Simulation summary

tetragonal BaCo2Ta8Se8 [P42/m] | GGA-PBEsol (remark: the magnetic order is undecided) | total magnetic moment per atom 0.02 μB per atom
tetragonal K2AcClF4 [P4/mmm] | r2SCAN+rVV10 | total magnetic moment per atom 0.00 μB per atom
Mg2Cd [Cmcm] | r²SCAN | total magnetic moment per atom 0.00 μB per atom
cubic dimagnesium stannide | HSE | total magnetic moment per atom 0.00 μB per atom
LiSnP [R-3m] | r²SCAN | total magnetic moment per atom 0.00 μB per atom
orthorhombic TiFeP [Pnma] | GGA-PBE | total magnetic moment per atom 0.00 μB per atom
tetragonal Na2Zn(N3)4 [I-42m] | r²SCAN | total magnetic moment per atom 0.00 μB per atom
rhombohedral MnGe3Se4 [R3m] | r2SCAN+rVV10 | total magnetic moment per atom 0.00 μB per atom
monoclinic YAl3O6 [C2/m] | r²SCAN | total magnetic moment per atom 0.00 μB per atom
monoclinic CaTaO3(OH) [Cm] | r2SCAN+rVV10 | total magnetic moment per atom 0.00 μB per atom
CaPbO2 [P4/nmm] | r²SCAN | total magnetic moment per atom 0.00 μB per atom
orthorhombic Sr2Tl5In [Amm2] | GGA-PBEsol | total magnetic moment per atom 0.00 μB per atom